r2SCAN with HSE06 band edges predicts that a Pd3Sr electrode on hafnium oxide (remark: a learned potential made the glass; doubtful) has an E_F − E_v at the interface of 3.809 eV.
r2SCAN+rVV10 gives Mn2Au(110)/diplatinum silicide (101) a work of separation W_sep of 2.72 J/m², a minimum distance across the interface d_min of 2.51 Å and a ΔΦ (Mn2Au relative to Pt2Si) of -0.24 eV.